{"formula": "Sb substituting for Si at the Σ11 (113)[1-10] symmetric tilt grain boundary in fluorite NiSi2", "case": "most stable site, one solute atom per 0.72 nm²", "xc": "r²SCAN", "closest Sb-Ni separation at the solute atom [Å]": 2.54, "closest Sb-Si separation at the solute atom [Å]": 2.77, "atoms-in-molecules (AIM) charge of the Sb solute atom [e]": 0.40, "Voronoi volume of the Sb solute [Å3]": 18.9}